PBE0 run on monoclinic zirconium oxide (space group #14), hydrogen–chlorine defect pair (H_i–Cl_O) (remark: at or just beyond a band edge in HSE06) finished: transition level ε(-2/-1) measured from the VBM = 5.63 eV, transition level ε(-2/-1) measured down from the CBM = 0.34 eV